Si₃H₈* → SiH₃SiHSiH₃* + H* over RuSi(110) in the CsCl structure type, Ru/Si-terminated, carrying 3.1 PF₃/nm², 0.97 nm² of surface per periodic cell; optB88-vdW//rev-vdW-DF2 (remark: the same calculation in rev-vdW-DF2 missed its lab check on clean surfaces' barriers; an adsorbate has partly split; an adsorbed state may be short-lived); reverse activation barrier from the separately adsorbed products: 0.84 eV
bond-breaking step N₂H₄* → NH₂NH* + hydrogen adatom on molybdenum (321) with a preadsorbed (CH₃)₃CN density of 3.0 nm⁻², 1.67 nm² of surface per periodic cell; r2SCAN+rVV10//rev-vdW-DF2 (remark: the same calculation in rev-vdW-DF2 missed its lab check on clean surfaces' barriers; the layer rearranges into a lower form than its reference; the layer has a lower arrangement that the search missed; the search may have missed a lower arrangement of the layer); reverse activation barrier from the separately adsorbed products: 1.79 eV
the reaction SiHCl3* → SiHCl2* + Cl* on Si-terminated CoSi2(111) precovered with 3.4 (EtCp) per nm², 1.49 nm² cell; r2SCAN+rVV10//rev-vdW-DF2 (remark: the same calculation in rev-vdW-DF2 missed its lab check on clean surfaces' barriers; the layer rearranges into a lower form than its reference; the layer has a lower arrangement that the search missed; the barrier may be too high, as the path starts above the reactants' lowest state; the barrier may be too low, as DFT didn't follow the whole path); reverse activation barrier from the separately adsorbed products: 2.24 eV
breakdown of IrH(PF₃)₄* into IrH(PF₃)₃* and PF₃* on an Ir(111) surface carrying a preadsorbed P layer of 5.0 atoms per nm², 1.61 nm² of surface per periodic cell; rev-vdW-DF2 (remark: this method missed its lab check on clean surfaces' barriers; the surface itself rearranges; the layer rearranges into a higher form than its reference, and a lower one may exist); reverse activation barrier from the separately adsorbed products: 2.10 eV
decomposition of surface-bound CHC to surface-bound C2 and H on Ru(0001) with 11.8 coadsorbed F atoms per nm², 1.02 nm² of surface per periodic cell; optB88-vdW//rev-vdW-DF2 (remark: the same calculation in rev-vdW-DF2 missed its lab check on clean surfaces' barriers; the layer rearranges into a higher form than its reference, and a lower one may exist); reverse activation barrier from the separately adsorbed products: 0.58 eV
the reaction SiH3CH3* → SiH2CH3* + H* on Si-terminated Mo3Si(110) precovered with 7.4 CH3 per nm², 1.35 nm² cell; optB88-vdW//rev-vdW-DF2 (remark: the same calculation in rev-vdW-DF2 missed its lab check on clean surfaces' barriers; the layer rearranges into a lower form than its reference; the layer has a lower arrangement that the search missed; the layer rearranges into a higher form than its reference, and a lower one may exist); reverse activation barrier from the separately adsorbed products: 0.62 eV